DFT results

We ran PET-OMat-S+D3(BJ) (machine-learned potential) on W2Mo2S5Te3 (P3m1) and found that its lowest optical phonon at the zone centre (negative if imaginary) is 19.23 cm⁻¹.

When Nb8Cu (I4/mmm) is calculated with PBEsol, the lowest optical phonon at the zone centre (negative if imaginary) is 109.9 cm⁻¹.

We ran LDA on Mn4Co3Ni (P4/mmm) and found that its lowest optical phonon at the zone centre (negative if imaginary) is 113.6 cm⁻¹.

When TaTiRu3Co3 (P-4m2) is calculated with SevenNet-0 (machine-learned potential), the lowest optical phonon at the zone centre (negative if imaginary) is 78.26 cm⁻¹.

When In2AlP2As (I4/mmm) is calculated with PET-OMAD-S (machine-learned potential), the lowest optical phonon at the zone centre (negative if imaginary) is 40.60 cm⁻¹.

We ran MACE-MPA-0 (machine-learned potential) on Sc2In3YSb6 (P3m1) and found that its lowest optical phonon at the zone centre (negative if imaginary) is 29.00 cm⁻¹.

We ran SevenNet-l3i5 (machine-learned potential) on ZnBe4S2Se3 (I-4m2) and found that its lowest optical phonon at the zone centre (negative if imaginary) is 78.64 cm⁻¹.

When Sn3Ge7Si6 (R3m) is calculated with MACE-MPA-0 (machine-learned potential), the lowest optical phonon at the zone centre (negative if imaginary) is 29.96 cm⁻¹.

When Au3SO4F (P-43m) is calculated with SevenNet-l3i5 (machine-learned potential), the lowest optical phonon at the zone centre (negative if imaginary) is -56.11 cm⁻¹.

When La2Zn2Cu (C2/m) is calculated with PBEsol, the lowest optical phonon at the zone centre (negative if imaginary) is 38.56 cm⁻¹.

We ran PET-OMat-S+D3(BJ) (machine-learned potential) on MgZn3Se2Te2 (Pmm2) and found that its lowest optical phonon at the zone centre (negative if imaginary) is 40.51 cm⁻¹.

When AuNi2VS4 (P-42m) is calculated with PET-OMat-S (machine-learned potential), the lowest optical phonon at the zone centre (negative if imaginary) is 43.31 cm⁻¹.

When YTi2N3 (I4/mmm) is calculated with PET-OMAD-S (machine-learned potential), the lowest optical phonon at the zone centre (negative if imaginary) is 189.6 cm⁻¹.

When PbSnS3 (Cmcm) is calculated with PBEsol, the lowest optical phonon at the zone centre (negative if imaginary) is 33.17 cm⁻¹.

We ran PBEsol on chalcopyrite MgSiN2 ((001) plane strained biaxially by +2.4%) and found that its lowest optical phonon at the zone centre (negative if imaginary) is 264.2 cm⁻¹, its mean electronic relative permittivity is 4.535, its long-wavelength refractive index (mean over directions) is 2.130 and its birefringence (extraordinary less ordinary index) is 0.082.

When C12H12S4 (P21/c) (pressure: 8 GPa) is calculated with SevenNet-0+D3(BJ) (machine-learned potential), the lowest optical phonon at the zone centre (negative if imaginary) is 36.29 cm⁻¹.

When MgTiSi2O7 (C2) is calculated with rigid-ion Morse (force field), the lowest optical phonon at the zone centre (negative if imaginary) is 29.21 cm⁻¹.

We ran MACE-MPA-0 (machine-learned potential) on Ti2FeIr2CuGa2 (P-4m2) and found that its lowest optical phonon at the zone centre (negative if imaginary) is 40.49 cm⁻¹.

We ran PBEsol on VCo2Pb (Fm-3m) and found that its lowest optical phonon at the zone centre (negative if imaginary) is 177.1 cm⁻¹.

When Ti2ZrMoTe8 (P2/m) is calculated with r2SCAN+rVV10 (remark: doubtful), the lowest optical phonon at the zone centre (negative if imaginary) is 26.43 cm⁻¹.

When TaCo2Al3 (P4/mmm) is calculated with PBEsol, the lowest optical phonon at the zone centre (negative if imaginary) is 115.1 cm⁻¹.

We ran PBEsol on InAl5As4Sb2 (P3m1) and found that its lowest optical phonon at the zone centre (negative if imaginary) is 27.14 cm⁻¹.

We ran r2SCAN+D3(BJ) on C6H2F4 (P21/c) and found that its lowest optical phonon at the zone centre (negative if imaginary) is 32.45 cm⁻¹.

When MgAg2ZrSe4 (I-4) is calculated with HSE12s, the lowest optical phonon at the zone centre (negative if imaginary) is 31.81 cm⁻¹.

We ran PBEsol on Al7P4Sb3 (R3) and found that its lowest optical phonon at the zone centre (negative if imaginary) is 77.21 cm⁻¹, its mean electronic relative permittivity is 10.33 and its long-wavelength refractive index (mean over directions) is 3.214.

When CaRhO6Br (P312) is calculated with HSE06, the lowest optical phonon at the zone centre (negative if imaginary) is 188.4 cm⁻¹.

We ran PBEsol on V7Rh (Im-3m) and found that its lowest optical phonon at the zone centre (negative if imaginary) is 159.8 cm⁻¹.

When Ga6NP4As (P3m1) is calculated with PBEsol, the lowest optical phonon at the zone centre (negative if imaginary) is 48.18 cm⁻¹.

We ran PBEsol on Au5Zn (P-62m) and found that its lowest optical phonon at the zone centre (negative if imaginary) is 50.21 cm⁻¹.

When Fe2Co5Ni5 (C2/m) is calculated with EAM (force field), the lowest optical phonon at the zone centre (negative if imaginary) is 146.6 cm⁻¹.

We ran MACE-MPA-0+D3(BJ) (machine-learned potential) on Sr3TiGeO7 (I4mm) and found that its lowest optical phonon at the zone centre (negative if imaginary) is 91.45 cm⁻¹.

When BeHgZn2S3Se (Cm) is calculated with PBEsol, the lowest optical phonon at the zone centre (negative if imaginary) is 29.65 cm⁻¹.